Computed values

According to HSE06 on r²SCAN geometries, an O atom (bonded to 3 In and 1 Zn; 2.73 Å from the defect) at an O vacancy (charge +2; the missing O was bonded to 2 In and 2 Zn; nearest metals Zn at 2.2 Å, In at 2.4 Å, In at 2.4 Å, Ga at 3.0 Å and Zn at 3.5 Å) in a-InGaZnO$_4$ (remark: such values missed their lab check; a learned potential made the glass; includes a lasting rearrangement of the glass) has a C_Q(¹⁷O) of 5.14 MHz.